DFT results

[HSE06-D3(BJ)//r2SCAN+rVV10] OH-terminated amorphous SiO2 (4.1 OH nm⁻²), reaction [C4H12NSi]* + Ru(chd)(CO)3 → [C4H12NSi]Ru(chd)(CO)2* + CO (Ru(chd)(CO)3 = tricarbonyl(1,3-cyclohexadiene)ruthenium) at a full inhibitor layer of bis(dimethylamino)dimethylsilane (bound by SiMe2(NMe2)2 + H* → SiC4H12N* + C2H7N; 2.1 per nm²), less one molecule per cell,, 1.45 nm² surface unit cell (remark: not checked against measurements; an unconfirmed saddle; one patch of a glass that a learned potential made; the reference layer relaxed to a lower form; the slab has a lower form): transition-state energy (relative to the separated reactants) = 1.34 eV, activation barrier (from the adsorbed state) = 2.09 eV
[optB88-vdW//r2SCAN+rVV10] bare Ru(0001), reaction Hf(NMe2)4 → Hf(NMe2)3* + NMe2* (Hf(NMe2)4 = tetrakis(dimethylamido)hafnium) at a full inhibitor layer of acetic acid (bound by AcOH → C2H3O2* + ½ H2; 7.6 per nm²), 1.57 nm² cell (remark: not checked against measurements; from a constrained structure, not a true saddle; the inhibitors move aside, over an unknown barrier): transition-state energy (relative to the separated reactants) = 4.71 eV, activation barrier (from the adsorbed state) = 5.49 eV, shift of the transition-state energy by the inhibitor (inhibited less uninhibited surface, each at its best site) = 7.27 eV
[r2SCAN+rVV10] amorphous Si3N4 with 4.3×10¹⁴ cm⁻² NH2 and 4.3×10¹⁴ cm⁻² NH, reaction N-H* + WCl5 → N-WCl4* + HCl at a full inhibitor layer of acetylacetone (enol) (bound by Hacac + NH2* → C5H7O2* + NH3; 3.4 per nm²), less one molecule per cell,, 1.16 nm² surface unit cell (remark: not checked against measurements; from a constrained structure, not a true saddle; its edge-sharing tetrahedra may be unusually reactive; one patch of a glass that a learned potential made; the slab has a lower form; the true top may be higher): transition-state energy (relative to the separated reactants) = 0.29 eV, activation barrier (from the adsorbed state) = 2.00 eV, shift of the transition-state energy by the inhibitor (inhibited less uninhibited surface, each at its best site) = 1.73 eV